DFT results

At the DFT-r2SCAN level, monoclinic Ba₂PbBiO₆ (barium lead bismuth oxide) (C2/m) shows a density of 8.07 g/cm³, an E_hull (compound itself excluded from the hull) of 1 meV per atom, an atomization energy per atom of 4.58 eV/atom and a density of states at the Fermi level of 0.09 per eV per atom.

According to DFT-r2SCAN, orthorhombic TaMoNiB₂ (tantalum molybdenum nickel boride) (Imm2) has a compression modulus of 302 GPa.

At the LDA against the same mixture relaxed again level, orthorhombic LiMgGa₁₀O₁₆ (lithium magnesium gallium oxide) (C222₁) (compare: mixture) shows a LDA energy relative to the mixture of competing phases of 31 meV per atom.

At the DFT-r2SCAN level, orthorhombic tricopper silicide (Pmmn) shows a mean linear thermal expansion coefficient at 300 K within the full quasi-harmonic approximation (r2SCAN) of 19.1 ×10⁻⁶ K⁻¹, a proportion of the positive part of the thermal expansion coefficient α at 300 K cancelled by phonons with Grüneisen parameter γ < 0, from the r2SCAN functional of 0.00 % and a Young's modulus times the square of the r2SCAN mean linear thermal expansion coefficient at 300 K of 50.4 J/(m³ K²). Experimentally, Cu3Si (phase not stated) has a linear thermal expansion coefficient of 14.6 10⁻⁶/K.

At the r2SCANh level, monoclinic K₃NaNb₄O₈F₈ (P2₁/m) shows a calculated energy band gap of 3.88 eV.

At the DFT-r2SCAN level, the (001) surface of tetragonal YbZrSb (ytterbium zirconium antimonide) (P4/nmm) shows a work function of 2.47 eV.

According to DFT-HSE06, rhombohedral Cs₄Ge₄O₆SeS₃ (R3m) has a calculated energy band gap of 3.85 eV.

At the DFT-r2SCAN level, orthorhombic BaBe₂S₃ (barium beryllium sulfide) (Cmcm) shows a net magnetic moment μ of 0.00 μ_B/atom.

At the DFT-r2SCAN level, rhombohedral Na₄Tl₄Al₆Si₆O₂₄BrF (R3) shows a compression modulus of 56 GPa.

According to the Boltzmann equation for a metal (r2SCAN, scaled by Ziman's formula, with PBEsol's spin-orbit correction), orthorhombic Lu₃HfN₄ (lutetium hafnium nitride) (Cmmm) (spin-orbit: if heavy) has an electrical resistivity due to phonon scattering at 77 K in the Ziman approximation, using r2SCAN with any correction for spin-orbit interaction of 1.04 μΩ cm.

At the DFT-r2SCAN level, tetragonal Sc₃Re₂GeB₂ (I4cm) shows a mean atomic volume of 14.2 Å^3/atom.

At the r2SCAN+rVV10 level, orthorhombic Cs₂MgTe₂ (cesium magnesium telluride) (Cmc2₁) shows a maximum electromechanical coupling coefficient k_t² of 2.2 %, a highest longitudinal piezoelectric charge constant of 12.6 pC/N, a largest e_33 over all crystal orientations of 0.24 C/m², a maximum e31,f of 0.29 C/m², a highest longitudinal piezoelectric g constant of 162.2 mV m/N and a maximum piezoelectric energy-harvesting FOM (e31,f)²/(ε_0ε_r) of 1.2 GPa.

According to DFT-r2SCAN, the (31-1) surface of monoclinic WNiB₂ (tungsten nickel boride) (C2/m) (spin polarization neglected) has a γ_surf of 2.41 J m-2.

At the DFT-r2SCAN level, hexagonal La₃YSi₈ (lanthanum yttrium silicide) (P6/mmm) shows a density of 4.80 g/cm³, an E_hull (compound itself excluded from the hull) of 56 meV per atom, an atomization energy per atom of 5.07 eV/atom and a density of states at the Fermi level of 0.69 per eV per atom.

According to DFT-r2SCAN, cubic Ta₄CN₃ (Pm-3m) has a modulus of elasticity in shear of 158 GPa and a Young's modulus of 412 GPa.

At the r2SCAN+D4 level, orthorhombic Tm(OH)₂Cl (Pnma) (remark: 4f moments left out) shows a net magnetic moment μ of 0.00 μ_B/atom.

At the r2SCAN+rVV10 level, monoclinic LiSbO₂ (P2₁/c) shows a net magnetic moment μ of 0.00 μ_B/atom.

According to Boltzmann equation in PET-MAD, on a structure that the potential relaxed and DFT didn't, MgB2C2 (Pnnm) (temperature: 300) has a wave-like tunneling fraction of κ_L at 300 K from the Boltzmann transport equation with a machine learning potential of 0.56 %, a relative contribution of four-phonon processes to the scattering of heat-carrying modes at 300 K, from the Boltzmann transport equation with a machine-learned potential of 4.9 %, a MFP below which phonons contribute 50% of κ_lat at 300 K (ML potential, BTE) of 20.6 nm, an a-axis lattice thermal conductivity at 300 K (BTE, machine-learned potential) of 44.59 W/(m·K), a phononic thermal conductivity κ_ph parallel to the crystallographic b axis at 300 K from the BTE with a machine learning potential (MLP) of 12.36 W/(m·K) and a κ_ph ∥ c (300 K, BTE, ML potential) of 75.31 W/(m·K).

According to DFT-r2SCAN, tetragonal Sr₂Ac₃N₃H₄ (I4/mmm) has an electron DOS mass of 0.71 m0, a hole DOS mass of 2.80 m0, a minimum energy separation to the next conduction band for states near the CBM of 0.63 eV, a minimum directional electron effective mass of 0.26 m0, an energy of the lowest opposite-spin conduction state above the conduction band minimum of 0.00 eV and a vertical energy gap from the conduction band edge to the next band up of 0.71 eV.

According to DFT-r2SCAN, rhombohedral Ge₄Mo₃N₉ (R3m) has a net magnetic moment μ of 0.00 μ_B/atom.

At the r2SCAN+rVV10 level, orthorhombic Hf₄Be₂GeSiTe₂ (Pmm2) shows a formation energy per atom of -0.75 eV/atom.

According to DFT-r2SCAN, the (112) surface of orthorhombic Sr₂LaCu₃O₇ (strontium lanthanum copper oxide) (Pmmm) has a γ_surf of 0.97 J m-2.

According to rev-vdW-DF2, rhombohedral AlGeSe₃ (R-3) has a calculated energy band gap of 1.12 eV.

According to r2SCAN+rVV10, tetragonal In₂BrCl₂ (P4/mmm) has an intraband plasma frequency for a-axis polarisation of 3.00 eV, an ω_p,b of 3.00 eV, a plasma energy along the c direction of 3.30 eV and a free-carrier plasma frequency along the direction where it is highest of 3.30 eV.

According to DFT-r2SCAN, the (101) surface of tetragonal ScRh₂In intermetallic (P4/mmm) has a work function of 4.08 eV.

According to DFT-r2SCAN, the (01-18) surface of NaSc3S4 (R-3m) has a γ_surf of 0.54 J m-2.

According to DFT-r2SCAN, the (210) surface of triclinic ZnZr₂WO₈ (zinc zirconium tungsten oxide) (P-1) has a γ_surf of 0.89 J m-2.

According to DFT-HSE06, orthorhombic HfZr₃O₆S₂ (Pcca) has a calculated minimum direct band gap of 2.01 eV.

According to DFT-HSE06, Ba6Y2CoTa3O18 (R-3) has a calculated energy band gap of 4.65 eV.

At the DFT-r2SCAN level, rhombohedral MnSc₄Zr₃N₈ (manganese scandium zirconium nitride) (R-3m) shows a formation energy per atom of -1.92 eV/atom.

According to DFT-HSE06, orthorhombic La₂LuYTi₄O₁₀S₄ (Amm2) has a calculated energy band gap of 1.88 eV.

According to DFT-PBEsol, orthorhombic YScTe₆ (yttrium scandium telluride) (Amm2) has a compression modulus of 41 GPa.